Calculated properties

When the (11-20) surface of CoPbO6At (No. 149) (t_film = 7.8 Å) is calculated with r2SCAN meta-GGA, the specific surface energy is 0.70 J m⁻².

We ran r2SCAN meta-GGA on the (010) surface of YbBr2 (Pnnm) (13.5 Å film) and found that its specific surface energy is 0.30 J m⁻².

When the (010) surface of Y6Sb5Se (C2/m) (12.8 Å film) is calculated with DFT (PBEsol), the specific surface energy is 1.18 J m⁻².

When the (10-10) surface of ScPtNiGa (P63mc) (3.6 Å film) is calculated with DFT (PBEsol), the specific surface energy is 2.13 J m⁻².

When the (010) surface of BaPdIn (C2/m) (4.7 Å film) is calculated with HSE06 hybrid DFT (remark: doubtful: it includes the strain energy of another functional's geometry), the specific surface energy is 0.72 J m⁻².

When the (11-20) surface of BaVAsO6 (No. 149) (t_film = 5.0 Å) is calculated with HISS (remark: doubtful: it includes the strain energy of another functional's geometry), the specific surface energy is 0.10 J m⁻².

When the (10-10) surface of La3Bi2Se (P-3m1) (11.7 Å film) is calculated with PET-OMat-S (machine-learned potential), the specific surface energy is 0.99 J m⁻².

We ran HSE06 hybrid DFT on the (1 1 0) surface of La2Rh2Au (No. 65) (t_film = 7.6 Å) (remark: doubtful: it includes the strain energy of another functional's geometry) and found that its specific surface energy is 1.12 J m⁻².

When the (0 1 0) surface of SrSbS2I (No. 11) (t_film = 13.1 Å) is calculated with DFT (PBEsol), the specific surface energy is 0.26 J m⁻².

When the (110) surface of LaSc2Al3 (P4/mmm) (12.2 Å film) is calculated with HSE06 hybrid DFT (remark: doubtful: it includes the strain energy of another functional's geometry), the specific surface energy is 1.15 J m⁻².

We ran PET-MAD-S 1.6 (machine-learned potential) on the (0 0 1) surface of Pt8PdAl2 (No. 12) (t_film = 11.9 Å) and found that its specific surface energy is 1.98 J m⁻².

We ran r²SCAN+SOC on the (11-20) surface of Ir2Rh7 (P-31m) (9.3 Å film) (remark: doubtful: it includes the strain energy of another functional's geometry) and found that its specific surface energy is 2.63 J m⁻².

We ran HSE06 hybrid DFT on the (110) surface of Ti3NbRu4 (P4/mmm) (8.7 Å film) (remark: doubtful: it includes the strain energy of another functional's geometry) and found that its specific surface energy is 2.74 J m⁻².

We ran r2SCAN meta-GGA on the (100) surface of CaPtGeSi2 (I4mm) (8.5 Å film) and found that its specific surface energy is 0.91 J m⁻².

We ran r2SCAN meta-GGA on the (1 1 0) surface of Ca5Mg4Al (No. 123) (t_film = 8.2 Å) and found that its specific surface energy is 0.67 J m⁻².

When the (1 1 1) surface of Co3Ni (No. 221) (t_film = 4.0 Å) is calculated with CHGNet 0.3.0 (machine-learned potential), the specific surface energy is 1.49 J m⁻².

We ran DFT-LDA on the (1 0 0) surface of BaAg3Sb2 (No. 12) (t_film = 7.9 Å) (remark: doubtful: it includes the strain energy of another functional's geometry) and found that its specific surface energy is 0.87 J m⁻².

We ran DFT (PBEsol) on the (1 0 0) surface of Fe2Sn13 (No. 2) (t_film = 13.6 Å) and found that its specific surface energy is 0.49 J m⁻².

When the (1 1 0) surface of MgTiAu4 (No. 123) (t_film = 4.8 Å) is calculated with DFT (PBEsol), the specific surface energy is 1.14 J m⁻².

When the (110) surface of CoNiCuAl3 (P4mm) (8.1 Å film) is calculated with DFT (PBEsol), the specific surface energy is 1.78 J m⁻².

When the (1 0 1) surface of Fe4Al3 (No. 139) (t_film = 8.7 Å) is calculated with r2SCAN meta-GGA, the specific surface energy is 2.20 J m⁻².

We ran r2SCAN meta-GGA on the (010) surface of Cd5S2Se2Te (Cm) (8.6 Å film) and found that its specific surface energy is 0.35 J m⁻².

When the (1 0 0) surface of eta-UO3 (t_film = 13.0 Å) is calculated with PBEsol+U, the specific surface energy is 0.68 J m⁻².

When the (1 0 0) surface of InAl4P4As (No. 44) (t_film = 7.9 Å) is calculated with r2SCAN meta-GGA, the specific surface energy is 0.90 J m⁻².

When the (11-20) surface of KScSe2 (No. 166) (t_film = 7.9 Å) is calculated with PET-MAD-S 1.6 (machine-learned potential), the specific surface energy is 0.53 J m⁻².

When Ni (Fm-3m) is measured, the mean surface energy is 2.28 J/m². When the (1 1 0) surface of fcc Ni (t_film = 4.9 Å) is calculated with MACE-MPA-0 (machine-learned potential), the specific surface energy is 2.68 J m⁻².

We ran optPBE-vdW on the (0 1 0) surface of HgZn4S3Te2 (No. 8) (t_film = 8.1 Å) (remark: doubtful: it includes the strain energy of another functional's geometry) and found that its specific surface energy is 0.35 J m⁻².

We ran HISS+SOC on the (1 0 1) surface of Zr4NiCu (No. 124) (t_film = 4.0 Å) (remark: doubtful: it includes the strain energy of another functional's geometry) and found that its specific surface energy is 1.82 J m⁻².

When the (0 1 0) surface of CaRh2B2 (No. 70) (t_film = 9.2 Å) is calculated with HSE06 hybrid DFT (remark: doubtful: it includes the strain energy of another functional's geometry), the specific surface energy is 1.87 J m⁻².

We ran r2SCAN meta-GGA on the (11-20) surface of ScAl2 (P6/mmm) (11.1 Å film) and found that its specific surface energy is 1.36 J m⁻².

When the (1 1 0) surface of La3Zn2Al (No. 123) (t_film = 5.2 Å) is calculated with PET-OMat-S (machine-learned potential), the specific surface energy is 0.69 J m⁻².

We ran DFT-LDA on the (0 0 1) surface of LiBiF4 (No. 88) (t_film = 8.4 Å) (remark: doubtful: it includes the strain energy of another functional's geometry) and found that its specific surface energy is 0.95 J m⁻².